Relaxed structures from a DFT study of Cu on Zn's site at the Se core of the 30° Shockley partial in ZnSe (F-43m)

They can include metastable forms and reference structures, such as a clean host or a free molecule. Learned potentials proposed many of the starting structures, and made any amorphous part.

The defect in the dipole's cell (CuSe288Zn287, charge -1), relaxed in r2SCAN:
576
Lattice="21.4935 -19.6491 0.9503 20.2659 19.6491 -1.1305 0 0 16.0278" pbc="T T T"
Zn 27.243 10.271 -0.563
Se 11.016 9.406 -0.5
Se 24.944 9.412 -0.455
Se 27.231 12.688 -0.544
Zn 24.967 6.98 -0.424
Se 17.996 9.396 -0.373
Zn 13.337 10.202 -0.419
Zn 20.309 10.218 -0.386
Se 13.349 12.677 -0.428
Se 20.305 12.666 -0.373
Zn 15.681 13.476 -0.368
Zn 22.625 13.503 -0.426
Se 22.635 15.939 -0.363
Zn 15.767 3.668 -0.254
Zn 22.734 3.688 -0.258
Se 15.715 6.132 -0.347
Se 22.678 6.131 -0.349
Zn 18.021 6.94 -0.331
Zn 18.064 16.77 -0.294
Se 20.453 2.854 -0.223
Se 25.243 -0.431 -0.059
Zn 20.598 0.405 -0.074
Zn 27.485 0.464 -0.088
Se 11.388 -0.397 0.032
Se 23.113 -3.696 0.105
Zn 18.429 -2.859 0.073
Zn 25.419 -2.892 0.136
Se 30.191 -3.628 0.241
Zn 11.496 -2.802 0.17
Se 27.86 -6.96 0.279
Zn 30.177 -6.135 0.346
Se 9.235 -3.707 0.348
Zn 9.269 -6.115 0.392
Se 37.214 -3.708 0.647
Zn 32.542 -2.91 0.57
Zn 4.694 -2.839 0.684
Se 32.755 -0.41 0.837
Se 39.667 -0.418 0.785
Zn 37.401 0.427 0.839
Se 4.751 -0.432 0.939
Zn 2.533 0.434 0.883
Se 37.589 2.876 1.048
Zn 33.086 3.805 1.183
Se 33.072 6.22 1.234
Zn 5.226 3.611 1.343
Zn 30.732 0.674 1.397
Se 30.757 3.038 1.44
Zn 28.419 7.038 1.434
Se 28.414 9.455 1.426
Zn 7.542 6.887 1.496
Zn 26.08 13.519 1.478
Se 9.968 2.808 1.613
Se 12.219 6.133 1.594
Se 26.142 6.158 1.575
Zn 14.524 6.934 1.646
Se 14.511 9.404 1.592
Se 21.472 9.398 1.616
Zn 16.829 10.209 1.628
Zn 23.778 10.236 1.556
Se 16.835 12.669 1.635
Se 23.767 12.669 1.569
Zn 19.161 13.492 1.636
Zn 12.23 3.644 1.69
Zn 26.166 3.727 1.659
Se 19.203 6.128 1.679
Zn 21.502 6.953 1.653
Se 19.191 15.944 1.7
Zn 21.528 16.791 1.653
Se 16.975 2.863 1.765
Se 23.908 2.853 1.753
Zn 19.266 3.676 1.769
Se 14.846 -0.4 1.94
Se 21.781 -0.426 1.944
Se 28.703 -0.409 1.941
Zn 17.12 0.411 1.924
Zn 24.058 0.409 1.925
Se 8.043 -0.414 1.979
Cu 10.273 0.428 2.002
Se 24.306 -16.768 2.146
Zn 19.665 -15.946 2.138
Se 19.616 -3.681 2.088
Zn 21.919 -2.88 2.092
Zn 14.946 -2.839 2.096
Se 19.714 -13.49 2.212
Zn 22.053 -12.69 2.222
Se 22.05 -10.226 2.23
Zn 17.416 -9.379 2.232
Se 24.356 -6.969 2.216
Se 17.375 -6.935 2.195
Zn 19.684 -6.132 2.177
Se 12.669 -3.671 2.175
Se 26.632 -3.686 2.162
Zn 28.951 -2.899 2.202
Se 26.696 -13.547 2.324
Zn 15.129 -12.623 2.269
Se 15.101 -10.19 2.284
Zn 24.381 -9.444 2.273
Zn 26.672 -6.167 2.267
Zn 12.727 -6.095 2.261
Zn 8.071 -2.792 2.343
Se 29.026 -10.264 2.374
Zn 10.46 -9.374 2.403
Zn 31.339 -9.439 2.44
Se 10.438 -6.956 2.379
Se 31.346 -6.945 2.37
Zn 33.68 -6.172 2.521
Se 33.719 -3.688 2.576
Se 5.796 -3.717 2.672
Zn 36.076 -2.893 2.654
Se 36.217 -0.424 2.828
Zn 40.843 0.422 2.801
Se 1.347 -0.405 2.893
Zn 33.979 0.474 2.861
Zn 6.018 0.283 3.079
Zn 36.486 3.73 3.062
Se 34.153 2.899 3.166
Zn 31.917 7.037 3.253
Se 6.346 2.785 3.371
Se 29.599 6.236 3.423
Zn 27.244 10.267 3.442
Zn 8.727 3.526 3.547
Zn 29.558 3.832 3.459
Se 8.695 6.06 3.517
Se 11.009 9.392 3.508
Se 27.235 12.684 3.461
Zn 11.004 6.898 3.576
Zn 24.966 6.979 3.582
Se 17.995 9.395 3.634
Se 24.944 9.412 3.551
Zn 13.33 10.195 3.587
Zn 20.308 10.217 3.622
Se 13.347 12.672 3.579
Se 20.304 12.665 3.634
Zn 15.679 13.474 3.638
Zn 22.623 13.502 3.583
Se 22.633 15.939 3.646
Se 13.476 2.857 3.713
Se 27.34 2.887 3.668
Zn 22.734 3.687 3.748
Se 15.715 6.13 3.66
Se 22.677 6.131 3.658
Zn 18.02 6.939 3.676
Zn 18.062 16.769 3.713
Se 20.452 2.853 3.783
Zn 15.765 3.666 3.751
Se 18.313 -0.412 3.94
Se 25.244 -0.432 3.947
Zn 13.626 0.39 3.931
Zn 20.598 0.404 3.932
Zn 27.485 0.464 3.918
Se 11.381 -0.405 3.972
Se 20.788 -16.772 4.138
Zn 23.152 -15.968 4.145
Se 16.135 -3.671 4.106
Se 23.113 -3.696 4.111
Zn 18.428 -2.86 4.08
Zn 25.419 -2.892 4.143
Se 23.193 -13.5 4.23
Zn 18.58 -12.661 4.22
Se 18.569 -10.21 4.234
Zn 20.892 -9.409 4.231
Se 20.858 -6.952 4.187
Zn 23.175 -6.16 4.208
Zn 16.2 -6.111 4.196
Se 30.191 -3.626 4.249
Zn 11.49 -2.807 4.176
Se 16.251 -13.476 4.263
Zn 25.544 -12.733 4.316
Se 25.541 -10.25 4.291
Zn 13.939 -9.364 4.293
Se 27.86 -6.956 4.287
Se 13.899 -6.933 4.261
Se 9.228 -3.71 4.328
Se 11.629 -10.191 4.393
Zn 27.866 -9.446 4.363
Zn 9.273 -6.113 4.383
Zn 30.177 -6.133 4.353
Zn 32.542 -2.909 4.577
Se 37.212 -3.71 4.654
Zn 4.693 -2.847 4.704
Se 32.754 -0.41 4.842
Se 39.662 -0.419 4.791
Zn 37.396 0.428 4.846
Zn 2.506 0.408 4.92
Se 4.734 -0.435 4.992
Se 37.587 2.876 5.056
Zn 33.086 3.805 5.19
Se 33.072 6.22 5.241
Zn 5.18 3.598 5.342
Zn 30.731 0.675 5.403
Se 30.756 3.039 5.447
Zn 28.42 7.033 5.439
Se 28.414 9.45 5.431
Zn 7.532 6.88 5.495
Zn 26.078 13.506 5.483
Se 9.954 2.8 5.62
Se 12.206 6.117 5.599
Se 26.141 6.156 5.581
Zn 14.517 6.923 5.649
Se 14.505 9.394 5.599
Se 21.47 9.395 5.623
Zn 16.824 10.202 5.634
Zn 23.777 10.231 5.562
Se 16.831 12.663 5.641
Se 23.764 12.663 5.575
Zn 19.157 13.485 5.644
Zn 12.247 3.636 5.685
Zn 26.166 3.725 5.666
Se 19.202 6.126 5.686
Zn 21.501 6.951 5.66
Se 19.184 15.938 5.708
Zn 21.52 16.779 5.666
Se 8.005 -0.546 5.843
Se 16.975 2.861 5.771
Se 23.907 2.852 5.759
Zn 19.267 3.674 5.775
Se 14.856 -0.408 5.949
Se 28.703 -0.409 5.948
Zn 17.131 0.409 5.931
Zn 24.059 0.408 5.932
Se 21.781 -0.427 5.95
Zn 10.208 0.327 5.982
Zn 19.662 -15.945 6.147
Se 19.617 -3.683 6.093
Zn 21.92 -2.881 6.099
Zn 14.951 -2.849 6.104
Se 24.277 -16.783 6.158
Se 19.713 -13.49 6.22
Zn 22.05 -12.689 6.233
Se 22.049 -10.225 6.24
Zn 17.417 -9.381 6.239
Se 24.355 -6.966 6.225
Se 17.375 -6.937 6.201
Zn 19.684 -6.134 6.184
Se 12.672 -3.681 6.179
Se 26.631 -3.685 6.17
Zn 28.951 -2.899 6.21
Se 26.686 -13.556 6.332
Zn 15.129 -12.623 6.276
Se 15.1 -10.19 6.291
Zn 24.379 -9.439 6.286
Zn 26.671 -6.165 6.275
Zn 12.728 -6.107 6.268
Se 29.022 -10.271 6.381
Zn 10.46 -9.377 6.406
Zn 31.336 -9.444 6.446
Se 10.435 -6.96 6.378
Se 31.344 -6.95 6.377
Zn 8.11 -2.851 6.392
Zn 33.678 -6.174 6.528
Se 33.717 -3.691 6.582
Se 5.807 -3.732 6.678
Zn 36.073 -2.894 6.661
Se 36.213 -0.425 6.834
Zn 40.825 0.423 6.814
Se 1.322 -0.417 6.915
Zn 33.976 0.474 6.868
Zn 6.183 0.305 7.11
Zn 36.485 3.729 7.071
Se 34.153 2.899 7.173
Zn 31.916 7.037 7.26
Se 6.357 2.797 7.364
Se 29.598 6.236 7.431
Zn 27.243 10.255 7.448
Zn 29.557 3.831 7.466
Se 8.698 6.06 7.521
Se 11.008 9.388 7.514
Se 27.235 12.67 7.465
Zn 8.722 3.547 7.574
Zn 11.008 6.896 7.586
Zn 24.965 6.975 7.589
Se 17.992 9.392 7.64
Se 24.942 9.406 7.558
Zn 13.329 10.191 7.594
Zn 20.306 10.214 7.629
Se 13.344 12.668 7.586
Se 20.302 12.662 7.641
Zn 15.676 13.47 7.645
Zn 22.623 13.497 7.59
Se 13.474 2.855 7.721
Se 27.339 2.887 7.675
Se 15.71 6.127 7.666
Se 22.676 6.128 7.665
Zn 18.018 6.936 7.682
Se 22.636 15.933 7.651
Zn 18.055 16.765 7.721
Se 20.453 2.851 7.79
Zn 15.771 3.664 7.757
Zn 22.734 3.685 7.755
Se 18.318 -0.414 7.948
Zn 13.662 0.398 7.932
Zn 20.602 0.403 7.939
Zn 27.485 0.463 7.926
Se 11.403 -0.424 8.022
Se 25.243 -0.432 7.954
Se 20.781 -16.774 8.149
Se 16.139 -3.675 8.114
Se 23.113 -3.698 8.119
Zn 18.433 -2.863 8.086
Zn 23.143 -15.971 8.165
Se 23.19 -13.504 8.24
Zn 18.579 -12.662 8.23
Se 18.569 -10.211 8.242
Zn 20.892 -9.411 8.241
Se 20.858 -6.953 8.195
Zn 23.175 -6.162 8.219
Zn 16.201 -6.116 8.203
Zn 11.499 -2.857 8.181
Zn 25.419 -2.892 8.15
Se 16.251 -13.476 8.27
Zn 25.541 -12.738 8.329
Se 25.54 -10.255 8.301
Zn 13.938 -9.368 8.301
Se 27.859 -6.96 8.295
Se 13.9 -6.937 8.269
Se 30.19 -3.629 8.256
Se 11.627 -10.191 8.401
Zn 27.865 -9.451 8.371
Zn 9.279 -6.149 8.397
Zn 30.176 -6.136 8.361
Se 9.245 -3.747 8.366
Zn 32.541 -2.91 8.584
Se 37.207 -3.713 8.661
Zn 4.699 -2.856 8.703
Se 39.65 -0.422 8.801
Se 4.752 -0.438 8.926
Se 32.754 -0.411 8.851
Zn 2.518 0.402 8.92
Zn 37.388 0.428 8.854
Se 37.586 2.876 9.065
Zn 33.085 3.806 9.197
Se 33.07 6.22 9.249
Zn 30.731 0.673 9.411
Zn 5.191 3.585 9.363
Zn 28.419 7.033 9.448
Se 28.413 9.45 9.442
Se 30.755 3.038 9.455
Zn 7.533 6.871 9.51
Zn 26.078 13.495 9.485
Se 9.955 2.804 9.632
Se 12.206 6.115 9.608
Se 26.141 6.155 9.589
Se 14.503 9.392 9.606
Se 21.468 9.392 9.629
Zn 16.822 10.2 9.641
Zn 23.775 10.227 9.569
Se 16.828 12.66 9.648
Se 23.762 12.657 9.583
Zn 12.253 3.636 9.703
Zn 26.166 3.725 9.673
Se 19.2 6.125 9.692
Zn 14.518 6.922 9.659
Zn 21.5 6.948 9.666
Zn 19.154 13.483 9.65
Se 19.18 15.934 9.712
Zn 21.517 16.775 9.669
Se 16.975 2.86 9.778
Se 23.907 2.852 9.767
Zn 19.268 3.673 9.782
Se 7.986 -0.548 9.873
Zn 17.135 0.409 9.936
Zn 24.06 0.408 9.94
Se 14.858 -0.409 9.953
Se 21.783 -0.427 9.958
Se 28.703 -0.41 9.955
Zn 10.173 0.342 10.024
Se 19.618 -3.683 10.101
Zn 14.96 -2.853 10.111
Zn 21.92 -2.881 10.106
Se 24.286 -16.791 10.165
Zn 19.663 -15.946 10.162
Se 19.713 -13.491 10.23
Zn 22.053 -12.694 10.248
Se 22.049 -10.23 10.249
Zn 17.415 -9.382 10.247
Se 24.355 -6.975 10.234
Se 17.374 -6.938 10.209
Zn 19.684 -6.134 10.191
Se 12.679 -3.684 10.191
Se 26.63 -3.687 10.176
Zn 28.95 -2.901 10.217
Se 26.69 -13.568 10.34
Zn 15.128 -12.625 10.284
Se 15.099 -10.191 10.299
Zn 24.382 -9.451 10.301
Zn 26.67 -6.168 10.282
Zn 12.73 -6.113 10.277
Se 29.022 -10.278 10.388
Zn 10.46 -9.384 10.419
Se 10.438 -6.967 10.399
Se 31.343 -6.953 10.383
Zn 8.096 -2.858 10.401
Zn 31.334 -9.448 10.454
Zn 33.677 -6.177 10.535
Se 33.716 -3.693 10.59
Se 5.803 -3.748 10.675
Zn 36.072 -2.895 10.669
Se 36.213 -0.426 10.845
Zn 40.829 0.421 10.814
Se 1.32 -0.425 10.905
Zn 33.976 0.473 10.877
Zn 6.094 0.262 11.097
Zn 36.484 3.729 11.079
Se 34.152 2.899 11.18
Zn 31.916 7.037 11.269
Se 6.366 2.764 11.37
Se 29.598 6.236 11.439
Zn 29.557 3.831 11.474
Se 8.698 6.052 11.53
Se 11.008 9.386 11.521
Zn 27.242 10.263 11.458
Se 27.23 12.679 11.479
Zn 8.724 3.532 11.609
Zn 11.006 6.894 11.599
Zn 24.966 6.977 11.597
Se 17.991 9.391 11.647
Se 24.942 9.408 11.566
Zn 13.329 10.191 11.603
Zn 20.305 10.211 11.636
Se 13.344 12.668 11.593
Se 20.298 12.657 11.647
Zn 22.618 13.492 11.597
Se 13.478 2.858 11.732
Se 27.339 2.887 11.682
Se 15.712 6.128 11.673
Se 22.676 6.129 11.672
Zn 18.019 6.936 11.69
Zn 15.677 13.471 11.653
Se 22.622 15.921 11.656
Zn 18.06 16.766 11.728
Se 20.453 2.852 11.797
Zn 15.774 3.666 11.767
Zn 22.734 3.686 11.762
Zn 13.67 0.402 11.942
Zn 20.602 0.404 11.946
Zn 27.485 0.463 11.933
Se 11.412 -0.423 12.014
Se 18.318 -0.413 11.954
Se 25.243 -0.432 11.962
Se 16.141 -3.674 12.122
Se 23.113 -3.697 12.126
Zn 18.434 -2.861 12.094
Se 20.793 -16.776 12.156
Zn 23.165 -15.984 12.184
Zn 18.577 -12.662 12.237
Se 18.567 -10.211 12.249
Zn 20.89 -9.409 12.247
Se 20.857 -6.952 12.202
Zn 23.174 -6.16 12.224
Zn 16.202 -6.115 12.211
Zn 11.499 -2.856 12.192
Zn 25.419 -2.893 12.157
Se 16.249 -13.477 12.278
Se 23.198 -13.514 12.25
Se 25.545 -10.278 12.312
Zn 13.938 -9.368 12.309
Se 27.858 -6.963 12.3
Se 13.901 -6.936 12.279
Se 30.19 -3.63 12.262
Zn 25.557 -12.772 12.357
Se 11.628 -10.191 12.414
Zn 27.862 -9.454 12.376
Zn 9.272 -6.142 12.411
Zn 30.175 -6.137 12.367
Se 9.241 -3.736 12.375
Zn 32.541 -2.911 12.591
Se 37.21 -3.713 12.668
Zn 4.671 -2.831 12.675
Se 39.661 -0.423 12.809
Se 32.754 -0.411 12.859
Zn 2.569 0.36 12.894
Zn 37.397 0.426 12.862
Se 4.774 -0.467 12.953
Se 37.588 2.875 13.07
Zn 33.085 3.805 13.205
Se 33.071 6.219 13.257
Zn 30.731 0.674 13.419
Zn 5.233 3.473 13.411
Se 28.413 9.454 13.449
Se 30.756 3.038 13.462
Zn 7.525 6.872 13.513
Zn 28.419 7.037 13.456
Zn 26.076 13.528 13.499
Se 12.211 6.118 13.616
Se 26.141 6.157 13.597
Se 14.507 9.395 13.613
Se 21.471 9.395 13.637
Zn 16.825 10.203 13.648
Zn 23.778 10.233 13.577
Se 23.766 12.664 13.59
Se 9.96 2.796 13.65
Zn 12.246 3.635 13.718
Zn 26.166 3.726 13.681
Se 19.202 6.127 13.7
Zn 14.521 6.924 13.667
Zn 21.502 6.951 13.674
Se 16.832 12.664 13.655
Zn 19.158 13.487 13.657
Se 19.187 15.939 13.721
Zn 21.525 16.784 13.675
Se 16.976 2.863 13.787
Se 23.907 2.853 13.774
Zn 19.269 3.676 13.79
Se 7.97 -0.5 13.902
Zn 17.134 0.412 13.944
Zn 24.059 0.409 13.947
Se 14.86 -0.405 13.959
Se 21.781 -0.426 13.966
Se 28.703 -0.41 13.962
Zn 10.2 0.3 14.049
Se 19.617 -3.681 14.109
Zn 21.92 -2.879 14.114
Zn 14.954 -2.848 14.117
Se 24.305 -16.817 14.179
Zn 19.664 -15.948 14.163
Se 19.713 -13.492 14.235
Zn 22.051 -12.692 14.248
Se 24.355 -6.971 14.238
Se 17.375 -6.936 14.217
Zn 19.684 -6.132 14.198
Se 12.676 -3.679 14.2
Se 26.631 -3.687 14.183
Zn 28.95 -2.9 14.223
Zn 15.128 -12.623 14.291
Se 15.1 -10.19 14.307
Se 22.049 -10.227 14.252
Zn 17.415 -9.38 14.254
Zn 24.381 -9.446 14.297
Zn 26.671 -6.168 14.288
Zn 12.728 -6.104 14.285
Se 26.705 -13.63 14.361
Se 29.021 -10.276 14.391
Zn 10.459 -9.374 14.429
Se 10.435 -6.956 14.411
Se 31.343 -6.951 14.389
Zn 8.092 -2.826 14.396
Zn 31.334 -9.446 14.46
Zn 33.678 -6.175 14.541
Se 33.718 -3.691 14.596
Se 5.791 -3.717 14.676
Zn 36.075 -2.894 14.676
Zn 40.85 0.419 14.82
Se 1.348 -0.415 14.913
Se 36.216 -0.426 14.851
Zn 33.979 0.473 14.883
Zn 36.485 3.729 15.084
Se 34.153 2.898 15.187
Zn 31.917 7.038 15.275
Se 29.599 6.237 15.446
Se 6.45 2.749 15.459
Zn 29.557 3.832 15.481
Se 8.714 6.102 15.532
Zn 8.767 3.602 15.638
Zn 11.024 6.917 15.606
Se 13.477 2.861 15.741
Se 27.339 2.888 15.689
Zn 6.898 0.243 15.888
Zn 13.632 0.393 15.94
Se 18.314 -0.41 15.964
Se 16.137 -3.67 16.13
Se 20.792 -16.775 16.159
Zn 23.159 -15.977 16.165
Se 23.197 -13.507 16.248
Zn 18.579 -12.661 16.242
Se 20.858 -6.951 16.208
Zn 23.175 -6.16 16.229
Zn 16.2 -6.11 16.218
Se 16.251 -13.477 16.284
Zn 25.553 -12.75 16.327
Se 25.544 -10.263 16.308
Se 18.569 -10.21 16.256
Zn 13.939 -9.363 16.316
Zn 20.891 -9.409 16.252
Se 13.9 -6.933 16.285
Se 11.629 -10.191 16.418
Zn 27.866 -9.452 16.381
